Calculated properties

r²SCAN+rVV10 gives benzaldehyde adsorbed on amorphous SiO₂ surface bearing 4.1 OH groups per nm² (1.45 nm² cell) (remark: one patch of a glass that a learned potential made; the slab has a lower form) a difference in cell dipole moment, after minus before adsorption (positive if its positive end points outward) of -0.08 e Å, a ZPVE contribution to the adsorption energy of 0.08 eV and a ΔS_ads^harm at 250 °C, 1 bar of -199 J/(mol K).